Simulation summary

- HgIn4Bi4Te in R3m: MACE-MPA-0 (machine-learned potential) elastic stiffness c44 10.78 GPa, Poisson's ratio (Voigt–Reuss–Hill average) 0.338, aggregate compressional wave velocity V_P 2.732 km/s, polycrystalline shear wave velocity 1.353 km/s, θ_D^el 133.4 K
- Co1 Ni7 in P6̄m2: PET-OMat-S (machine-learned potential) elastic stiffness c44 62.69 GPa, Poisson's ratio (Voigt–Reuss–Hill average) 0.316, aggregate compressional wave velocity V_P 5.841 km/s, polycrystalline shear wave velocity 3.029 km/s, θ_D^el 456.4 K
- Mo1 Si2 V5 in P4̄m2: PET-OMat-S (machine-learned potential) elastic stiffness c44 97.35 GPa, Poisson's ratio (Voigt–Reuss–Hill average) 0.284, aggregate compressional wave velocity V_P 6.941 km/s, polycrystalline shear wave velocity 3.812 km/s, θ_D^el 534.0 K
- Ba1 Co1 Ni3 O8 in R3̄m, on the lattice of CaCoNi3O8: CHGNet 0.3.0 (machine-learned potential) elastic stiffness c44 9.50 GPa, Poisson's ratio (Voigt–Reuss–Hill average) 0.442, aggregate compressional wave velocity V_P 5.892 km/s, polycrystalline shear wave velocity 1.908 km/s, θ_D^el 285.0 K
- Co3 Mn2 Ni1 Pt2 in I4̄m2: PET-OMat-S (machine-learned potential) elastic stiffness c44 209.2 GPa, Poisson's ratio (Voigt–Reuss–Hill average) 0.233, aggregate compressional wave velocity V_P 5.734 km/s, polycrystalline shear wave velocity 3.384 km/s, θ_D^el 492.7 K
- Ca1 Ni3 Si2 in P6/mmm: PET-OMat-S (machine-learned potential) elastic stiffness c44 76.39 GPa, Poisson's ratio (Voigt–Reuss–Hill average) 0.272, aggregate compressional wave velocity V_P 6.355 km/s, polycrystalline shear wave velocity 3.558 km/s, θ_D^el 488.7 K
- Rb3ClBr2 in P-3m1, on the lattice of Cs3ClBr2: MACE-MPA-0+D3(BJ) (machine-learned potential) elastic stiffness c44 5.40 GPa, Poisson's ratio (Voigt–Reuss–Hill average) 0.188, aggregate compressional wave velocity V_P 2.216 km/s, polycrystalline shear wave velocity 1.374 km/s, θ_D^el 126.6 K
- Al2 Mg3 O6 in R3m: SevenNet-l3i5 (machine-learned potential) elastic stiffness c44 54.29 GPa, Poisson's ratio (Voigt–Reuss–Hill average) 0.345, aggregate compressional wave velocity V_P 8.521 km/s, polycrystalline shear wave velocity 4.142 km/s, θ_D^el 627.4 K
- Mo3 Nb4 V2 in P3̄m1: PET-OMat-S (machine-learned potential) elastic stiffness c44 50.60 GPa, Poisson's ratio (Voigt–Reuss–Hill average) 0.420, aggregate compressional wave velocity V_P 5.239 km/s, polycrystalline shear wave velocity 1.944 km/s, θ_D^el 258.8 K
- Bi1 Cd2 Rb2 Sb1 in P4mm: r2SCAN elastic stiffness c44 7.64 GPa, Poisson's ratio (Voigt–Reuss–Hill average) 0.277, aggregate compressional wave velocity V_P 2.518 km/s, polycrystalline shear wave velocity 1.398 km/s, θ_D^el 141.1 K
- Hg3 S1 Se5 Zn3 in P3m1: Stillinger-Weber (force field) elastic stiffness c44 19.50 GPa, Poisson's ratio (Voigt–Reuss–Hill average) 0.327, aggregate compressional wave velocity V_P 3.709 km/s, polycrystalline shear wave velocity 1.879 km/s, θ_D^el 215.0 K
- Ni2 Sn3 in P3̄m1: MACE-MPA-0 (machine-learned potential) elastic stiffness c44 5.11 GPa, Poisson's ratio (Voigt–Reuss–Hill average) 0.443, aggregate compressional wave velocity V_P 3.405 km/s, polycrystalline shear wave velocity 1.094 km/s, θ_D^el 137.9 K
- Mg1 Rh1 Ru1 Zr1 in P4̄2m: MACE-MPA-0 (machine-learned potential) elastic stiffness c44 64.24 GPa, Poisson's ratio (Voigt–Reuss–Hill average) 0.302, aggregate compressional wave velocity V_P 5.427 km/s, polycrystalline shear wave velocity 2.889 km/s, θ_D^el 378.5 K
- Fe2Ni9Pb in P4/mmm: MACE-MPA-0 (machine-learned potential) elastic stiffness c44 96.13 GPa, Poisson's ratio (Voigt–Reuss–Hill average) 0.305, aggregate compressional wave velocity V_P 5.386 km/s, polycrystalline shear wave velocity 2.852 km/s, θ_D^el 414.4 K
- B3 Ta3 W1 in R3m: MACE-MPA-0 (machine-learned potential) elastic stiffness c44 41.27 GPa, Poisson's ratio (Voigt–Reuss–Hill average) 0.371, aggregate compressional wave velocity V_P 4.926 km/s, polycrystalline shear wave velocity 2.233 km/s, θ_D^el 320.4 K
- Co1 Ir7 in Fm3̄m: r2SCAN elastic stiffness c44 266.1 GPa, maximum local spin moment 2.256 Bohr magnetons, Poisson's ratio (Voigt–Reuss–Hill average) 0.239, aggregate compressional wave velocity V_P 5.555 km/s, polycrystalline shear wave velocity 3.255 km/s, θ_D^el 446.4 K
- Ir3 Pb2 Sc2 in R3m: MACE-MPA-0 (machine-learned potential) elastic stiffness c44 43.49 GPa, Poisson's ratio (Voigt–Reuss–Hill average) 0.334, aggregate compressional wave velocity V_P 3.787 km/s, polycrystalline shear wave velocity 1.892 km/s, θ_D^el 235.2 K
- Sc3Sb2Te in P63/mmc: MACE-MPA-0 (machine-learned potential) elastic stiffness c44 56.04 GPa, Poisson's ratio (Voigt–Reuss–Hill average) 0.237, aggregate compressional wave velocity V_P 4.609 km/s, polycrystalline shear wave velocity 2.706 km/s, θ_D^el 302.8 K
- Cs2IrF6 in P-3m1: r2SCAN elastic stiffness c44 11.68 GPa, maximum local spin moment 0.608 Bohr magnetons, Poisson's ratio (Voigt–Reuss–Hill average) 0.308, aggregate compressional wave velocity V_P 2.680 km/s, polycrystalline shear wave velocity 1.412 km/s, θ_D^el 177.1 K
- Ag1 Cu2 Ga1 Te4 in I4̄2m: SevenNet-0 (machine-learned potential) elastic stiffness c44 9.83 GPa, Poisson's ratio (Voigt–Reuss–Hill average) 0.427, aggregate compressional wave velocity V_P 3.065 km/s, polycrystalline shear wave velocity 1.094 km/s, θ_D^el 121.2 K
- Cu1 Mg2 in Fm3̄m: LDA elastic stiffness c44 4.22 GPa, Poisson's ratio (Voigt–Reuss–Hill average) 0.404, aggregate compressional wave velocity V_P 4.333 km/s, polycrystalline shear wave velocity 1.743 km/s, θ_D^el 219.3 K
- SrCaAu2Sn2 in P-3m1: PET-OMat-S (machine-learned potential) elastic stiffness c44 21.63 GPa, Poisson's ratio (Voigt–Reuss–Hill average) 0.261, aggregate compressional wave velocity V_P 3.251 km/s, polycrystalline shear wave velocity 1.850 km/s, θ_D^el 206.6 K
- Fe5 Ga4 Si1 in P4/mmm: PET-OMat-S (machine-learned potential) elastic stiffness c44 103.0 GPa, Poisson's ratio (Voigt–Reuss–Hill average) 0.326, aggregate compressional wave velocity V_P 5.681 km/s, polycrystalline shear wave velocity 2.886 km/s, θ_D^el 423.1 K
- Ag1 Ba2 Co1 N1 in P4/mmm: PET-OMat-S (machine-learned potential) elastic stiffness c44 18.86 GPa, Poisson's ratio (Voigt–Reuss–Hill average) 0.301, aggregate compressional wave velocity V_P 3.838 km/s, polycrystalline shear wave velocity 2.046 km/s, θ_D^el 234.4 K